First-principles data

tetragonal V-Rh-Pd compound V₂RhPd in P4/mmm, tetragonal; PET-OMat-S (machine-learned potential); E_f: -0.29 eV per atom
cubic Cr-Mn-Co compound CrMn₂Co in Fm3̄m, cubic, under biaxial strain of +0.8% in the (110) plane; MEAM (force field); energy difference ΔE with respect to the unstrained lattice: 1.300 meV per atom; ⟨σ∥⟩ (tension positive): 2.165 GPa
tetragonal Rh₂CoGe (rhodium cobalt germanide) in I4/mmm, tetragonal, with the lattice vectors of Rh₂CoPb; r²SCAN (remark: doubtful: it relaxed to a cell whose proportions differ from the given one's by over 8%); magnetization M: 0.64 Bohr magnetons per atom
monoclinic AgNiF₄ (silver nickel fluoride) in P2₁/c, monoclinic, moments alternating up-down-up-down; r²SCAN; density of states within about 0.4 eV of the Fermi energy: 0.627 states/eV per atom; largest on-site spin moment: 1.685 Bohr magnetons; ΔE with respect to the FM-start solution: 51.41 meV per Ni atom
Cs2SiH6 in Fm-3m; PET-OMAD-S (machine-learned potential); E_f: -0.25 eV per atom
monoclinic Ag-Cu-Zn compound AgCuZn₄ in C2/m, monoclinic, under biaxial strain of -1.5% in the (100) plane; r²SCAN; longest Zn bond length in the first coordination shell: 3.012 Å; strain component in the direction normal to (100): 2.232 %
rhombohedral Au₄In₃Sn₃Sb₂ (gold indium tin antimonide) in R3m, rhombohedral, under biaxial strain of +1% in the (0001) plane; PBEsol+D3(BJ); density of states within about 0.4 eV of the Fermi energy: 0.441 states/eV per atom
rhombohedral Am-Bi compound AmBi in R3̄m, rhombohedral; SCAN+rVV10 (remark: doubtful: it includes the strain energy of another functional's geometry); E_f: -0.71 eV per atom
orthorhombic Al₂O₃ (aluminum oxide) in Pnma, orthorhombic; HSE06; calculated bandgap energy: 5.29 eV [experiment: Al2O3 (phase not stated): band gap 8.8 eV (approximate)]
rhombohedral MgCd₄S₃Se₂ in R3m, rhombohedral; PET-OMAD-S (machine-learned potential) (remark: without LO-TO splitting); highest phonon wavenumber at q = 0 (without LO–TO splitting): 309 cm^-1
tetragonal double perovskite Sr₂ZnWO₆; PBEsol (remark: doubtful); directional harmonic mean hole mass ⟨1/mh*⟩⁻¹: 0.817 mₑ
C6H4BClF3AsO2 in C2/c; r2SCAN+D3(BJ); average distance from the As site to its 2 nearest neighbors: 1.847 Å